clean Ru(0001) surface, C atom (in C12H13Ru; bonded to 2 H and 2 C; one of 2 alike) of reacted (benzene)(1,3-cyclohexadiene)ruthenium (split into C12H13Ru (on Ru) and H (on Ru)), adsorption density 0.99 nm⁻² by r2SCAN on r2SCAN+rVV10 geometries (remark: other products may be lower; the hole is probably overscreened in this small cell; a charge-transfer final state, so the main line may lie higher) => final-state partial charge on C from Bader analysis, including the charge of the core hole -1.05 e, adsorbate Bader electron gain in the core-hole state (overstates charge transfer) 0.73
NiSi (No. 62), substitutional Y impurity at the Si site (Y_Si), Δμi ≤ 0 and vacancy E_f ≥ 0 as the only bounds on the rich limits, no limits from other compounds by optB86b-vdW on r2SCAN geometries (remark: not checked against measurements) => heat of solution of bulk yttrium at the Ni-rich limit -0.01 eV, heat of solution of bulk yttrium at the Si-rich limit 0.97 eV
Si0.5Ge0.5(100)-(2×1), with one H on each dimer atom versus amorphous SiO2 with 4.1 OH per nm², initial uptake of Si2H6 with no inhibitor, precursor pressure at the surface 10 Pa by transition-state theory on HSE06-D3(BJ)//r2SCAN+rVV10 (no better than guessing on published processes) (remark: r2SCAN+rVV10 missed its lab check on sticking probabilities; first steps on ideal surfaces, not a film's selectivity; one patch of a glass that a learned potential made; the slab has a lower form; this approach missed its lab check on selectivity) => log10 of the uptake rate on H-terminated SiGe over that on SiO2 (400 °C) -2.7, log10 of the uptake rate on H-terminated SiGe over that on SiO2 (500 °C) -2.1, log10 of the uptake rate on H-terminated SiGe over that on SiO2 (600 °C) -1.7
the gas-phase abstraction Mo((CH3)3CN)2(N(CH3)2)2 + H → Mo(CH3C(CH2)(CH3)N)((CH3)3CN)(N(CH3)2)2 + H2 by PW6B95-D3(BJ)//ωB97X-D3(BJ) (remark: the same calculation in ωB97M-V missed its lab check on activation energies) => enthalpy of activation at 298 K (doublet pathway, from separated reactants) 30.3 kJ mol⁻¹